Simulation summary

With r2SCAN on r2SCAN+rVV10 geometries, we obtain for a B atom (in BCl2; bonded to 2 Cl, and to O of the surface) of reacted BCl3 (split into BCl2 (on O) and Cl (on Al)) on amorphous Al2O3 bearing 7.2 fluorine atoms per square nanometer (θ = 0.90 nm⁻²) (remark: one small patch, and a learned potential made the glass; the surface is metastable, as it has a lower form; other products may be lower) a Bader charge on B in the ground state of 2.18 e, a Bader charge of B with the core hole (hole charge included) of 1.24 e and an extra electrons in the adsorbate's Bader volumes with the core hole relative to the ground state (overestimate of charge transfer) of 0.48.
With r2SCAN (VASP), we obtain for B on Si's site at the coherent twin boundary on (111) in Si in Fd-3m (charge 0, with its carrier, as in a heavily doped crystal) a Bader charge on B at the site closest to the fault plane of -1.2 e, a minimum B–Si separation for the site nearest the fault plane of 2.086 Å, a B off-site displacement (site nearest the fault plane) of 0.00 Å, a QTAIM charge of B at a site remote from the fault of -1.2 e, a minimum B–Si distance far from the fault plane of 2.078 Å and an off-site shift Δr(B) at a site remote from the fault of 0.00 Å.
With r2SCAN, we obtain for Si incorporated on the B sublattice in hexagonal boron nitride (at the measured lattice, charge +1, atom: B with 3 N at 1.43 to 1.53 Å, 2.7 Å from the defect) a ground-state Bader charge of B of 2.21 e and a shift in the QTAIM atomic charge of B from its value in the defect-free crystal of -0.01 e.
With r2SCAN (VASP), we obtain for B substituting for C at the (0001) single Shockley-type stacking fault, (3,1) in Zhdanov notation, in carborundum (SiC) in P63mc (4H polytype, Zhdanov symbol read towards the Si-terminated face, charge state q = -1) a Bader charge on B at the site closest to the fault plane of -2.6 e, a minimum B–Si separation for the site nearest the fault plane of 1.905 Å, a B off-site displacement (site nearest the fault plane) of 0.00 Å, a QTAIM charge of B at a site remote from the fault of -2.6 e, a minimum B–Si distance far from the fault plane of 1.906 Å and an off-site shift Δr(B) at a site remote from the fault of 0.01 Å.
Calculations on a B atom (bonded to 3 Br, and to O of the surface) of intact adsorbed BBr3 on α-cristobalite SiO2(101) slab with single (Q3) silanols at a coverage of 4.9 nm⁻² (θ = 0.61 nm⁻²) with r2SCAN on r2SCAN+rVV10 geometries yield a Bader charge on B in the ground state of 1.79 e, a Bader charge of B with the core hole (hole charge included) of 0.46 e and an extra electrons in the adsorbate's Bader volumes with the core hole relative to the ground state (overestimate of charge transfer) of 0.34.
Calculations on B in an interstitial position in rhodium monosilicide (RhSi) in Pnma (alternative low-energy configuration, B coordinated to 3 Rh and 4 Si, 1.66 Å from the closest Rh site of the defect-free lattice) with r2SCAN yield a net Bader charge of boron of 0.03 e and a Bader atomic volume of boron of 7.0 Å³.
Calculations on B replacing C at the coherent twin interface with (111) twin plane in carbon (C) in Fd-3m (in the q = -1 charge state) with r2SCAN yield a Bader charge on B at the site closest to the fault plane of 1.99 e, a nearest-neighbor distance of B on the site nearest the fault plane of 1.58 Å, a QTAIM charge of B at a site remote from the fault of 2.00 e and a B nearest-neighbour distance far from the fault plane of 1.579 Å.
Calculations on a B atom (bonded to 3 C, and to N of the surface) of intact adsorbed BMe3 on (0001) face of beta-Si3N4 bearing 6.0 NH2 and 6.0 NH species per square nanometre (θ = 0.67 nm⁻²) with r2SCAN on r2SCAN+rVV10 geometries yield a Bader charge on B in the ground state of 2.00 e, a Bader charge of B with the core hole (hole charge included) of 0.34 e and an extra electrons in the adsorbate's Bader volumes with the core hole relative to the ground state (overestimate of charge transfer) of 0.44.
Calculations on B_Ga at the (110) APB in gallium(III) antimonide (GaSb) in F-43m (in the q = 0 charge state) with r2SCAN (VASP) yield a Bader charge on B at the site closest to the fault plane of -0.4 e, a minimum B–Ga separation for the site nearest the fault plane of 2.155 Å, a B off-site displacement (site nearest the fault plane) of 0.09 Å, a QTAIM charge of B at a site remote from the fault of -0.3 e, a minimum B–Sb distance far from the fault plane of 2.363 Å and an off-site shift Δr(B) at a site remote from the fault of 0.01 Å.
With RPBE, we obtain for B migration by the interstitial mechanism in Co in Fm-3m (ferromagnetic, at the highest saddle for diffusion in three dimensions, B next to 6 Co) a net Bader charge of boron of -0.12 e, a Bader atomic volume of boron of 7.0 Å³, a magnetic moment on the B atom of 0.11 μB and a change in total magnetic moment relative to the perfect crystal of -2.5 μB.
Calculations on interstitial B in Al3Sc in Pm-3m (most stable site, B next to 4 Al and 2 Sc) with r2SCAN yield a net Bader charge of boron of -3.35 e and a Bader atomic volume of boron of 20.7 Å³.
With r2SCAN, we obtain for the B–Mg complex (B_Ga–Mg_Ga) in wurtzite gallium(III) nitride (charge -1, atom: B with 4 N at 1.59 to 1.70 Å, part of the defect) a ground-state Bader charge of B of 2.17 e.
Calculations on boron interstitial in amorphous Ta36Si14N50 (relaxation started from the biggest holes in the network, averaged over sites) with r2SCAN (remark: a learned potential made the glass) yield a q_Bader(B) at the energy minimum of 0.72 e, a Bader volume of B at its equilibrium site of 6.8 Å³, a magnetic moment of B at its equilibrium site of 0.0 μB and a distance from B to its nearest neighbor at rest of 1.45 Å.
With r2SCAN, we obtain for B interstitial at the (111) CTB in platinum (Pt) in Fm-3m a Bader charge on B at the most stable fault site of 0.61 e, a d_min(B–X) at the minimum-energy site in the fault, X = any neighbouring atom of 2.084 Å, a QTAIM charge of B at a site remote from the fault of 0.65 e, a B nearest-neighbour distance far from the fault plane of 2.077 Å and a relaxation volume far from the fault of 9.2 Å³.
With r2SCAN on r2SCAN+rVV10 geometries, we obtain for a B atom (bonded to 3 Cl, and to O of the surface) of intact adsorbed BCl3 on bare monoclinic HfO2(-111) (coverage 0.76 per nm²) a Bader charge on B in the ground state of 2.12 e, a Bader charge of B with the core hole (hole charge included) of 1.11 e and an extra electrons in the adsorbate's Bader volumes with the core hole relative to the ground state (overestimate of charge transfer) of 0.48.
Calculations on an extra B atom in amorphous Ta2N (in one cell, at the most stable site, with nearby atoms Ta 2.18, Ta 2.21, Ta 2.29, Ta 2.33, Ta 2.40, Ta 2.62 Å away) with r2SCAN (remark: a learned potential made the glass) yield a QTAIM charge on B of -1.49 e, an estimated partial volume per B atom of 3.7 Å³ and a maximum host-atom displacement (Ta atom) of 0.30 Å.
With r2SCAN, we obtain for B on Al's site at the I1 stacking fault on (0001) in AlN in P63mc (charge 0) a Bader charge on B at the site closest to the fault plane of 2.17 e, a nearest-neighbor distance of B on the site nearest the fault plane of 1.679 Å, a QTAIM charge of B at a site remote from the fault of 2.18 e, a B nearest-neighbour distance far from the fault plane of 1.653 Å and a relaxation volume far from the fault of -10.0 Å³.
Calculations on an added B atom (bonded to 3 O at 1.36 to 1.42 Å; 2.4 Å into the amorphous HfO2 from the electrode's outer plane) at interstitial B (2.4 Å into the amorphous HfO2 from the electrode's outer plane) in a stack of TiN(001)/a-HfO2/TiN(001) (+5.2 O/nm²) with r2SCAN (remark: one small model of the interface; the stack has a lower, rebuilt form; includes a wider rearrangement of the stack) yield a Bader charge on B in the ground state of 2.42 e and a screening charge (electrons gained) on the core-hole atom in bands within roughly 1 eV of E_F of 0.15.
Calculations on B at a vacancy trap site in wolfram (W) in Im-3m (B adjacent to 5 W) with r2SCAN yield a net Bader charge of boron of -0.74 e and a Bader atomic volume of boron of 11.4 Å³.
Calculations on a B atom (bonded to 3 Cl, and to 3 Ru of the surface) of intact adsorbed BCl3 on bare Ru(0001) (coverage 0.99 per nm²) with r2SCAN on r2SCAN+rVV10 geometries (remark: at best metastable, as a reacted form is lower) yield a Bader charge on B in the ground state of 1.26 e, a Bader charge of B with the core hole (hole charge included) of 0.09 e and an extra electrons in the adsorbate's Bader volumes with the core hole relative to the ground state (overestimate of charge transfer) of 1.04.
With r2SCAN, we obtain for diffusion of interstitial B in rhodium aluminide (RhAl) in Pm-3m (B surrounded by 2 Al and 4 Rh at the rate-determining saddle point for three-dimensional diffusion) a net Bader charge of boron of -1.08 e and a Bader atomic volume of boron of 10.2 Å³.
Calculations on diffusion of interstitial B in titanium (Ti) in P63/mmc (at the energy maximum along the (001) in-plane migration path, B 6-fold coordinated by Ti) with r2SCAN yield a net Bader charge of boron of -2.14 e and a Bader atomic volume of boron of 16.2 Å³.
Calculations on B trapped at a vacancy of W in WSi2 in I4/mmm (B next to 4 Si and 3 W) with r2SCAN yield a net Bader charge of boron of -2.25 e and a Bader atomic volume of boron of 12.9 Å³.
Calculations on B trapped at a vacancy of Ti in TiC in Fm-3m (B next to 4 C, host C displaced off the lattice sites) with r2SCAN yield a net Bader charge of boron of 1.73 e and a Bader atomic volume of boron of 2.9 Å³.